DFT results

Formula, Symmetry, Method, ρ [g cm⁻³], Mean nearest-neighbor separation [Å], Lattice parameter a [Å], c-axis lattice parameter [Å], Mean bond length between the V site and its 6 nearest neighbours [Å]
vanadium molybdenum carbide (V₃MoC₄), "I4/mmm, No. 139", DFT-r2SCAN, 6.623, 2.083, 4.210, 8.399, 2.098